{"formula": "reaction Rh(C2H4)2(acac)(g) + 9 O2(g) → Rh(s) + 9 CO2(g) + 11/2 H2(g) + 2 H2O(g)", "case": "acac: acetylacetonate", "xc": "ωB97M-V with measured sublimation enthalpies", "remark": "this method missed its lab check", "enthalpy of reaction at 298 K [eV]": -38.32}